{"compound": "CNSc3Sn", "space_group": "P-3m1, No. 164", "method": "r2SCAN", "magnetization [T]": 0.019, "spin polarisation at the Fermi level [%]": -32}
{"compound": "Cu4La", "space_group": "I-4m2, No. 119", "method": "r2SCAN", "compression modulus [GPa]": 94}
{"compound": "K2RbS4U", "space_group": "P2/m, No. 10", "method": "r2SCAN+rVV10", "net spin moment [μB/atom]": 0.0}
{"compound": "Zr4RhGe", "space_group": "I422", "method": "r2SCAN", "number of electrons in occupied 4d states per Zr atom": 3.0, "occupied Zr 4d band center relative to the Fermi level [eV]": -1.66, "number of electrons in occupied 4d states per Rh atom": 8.3, "occupied Rh 4d band center relative to the Fermi level [eV]": -3.17, "number of electrons in occupied 4s states per Ge atom": 1.3, "occupied Ge 4s band center relative to the Fermi level [eV]": -9.21}